compound, system, functional, remark, "intersite spread in the chemical shift of the O 1s photoelectron binding energy (1σ, 32 sites) [eV]"
amorphous InGaZnO4 of low density (5.24 g/cm³), hydroxyl's O at interstitial H (charge -1; with two electrons trapped on metals), r2SCAN ΔSCF, a learned potential made the glass; some sites may ionize in a larger cell; some sites aren't minima in HSE06; most sites include a lasting rearrangement of the glass; most sites are probably less stable than at charge +1, 0.41